Calculated properties

β-ZrF4(100) with one extra ZrF4 unit, ligand transfer F* + AlCl(CH3)2 → CH3* + AlFCl(CH3), which hands CH3 to the added Zr atom (originally bonded to 6 F), 1.54 nm^2 surface supercell / r2SCAN+rVV10 / r(C-Zr) at the TS, bond formed 2.33 Å / r(Al-F) at the TS, bond formed 2.14 Å / r(Al-C) at the TS, bond broken 2.34 Å / ν_imag of the transition state (lower bound) 65 cm^-1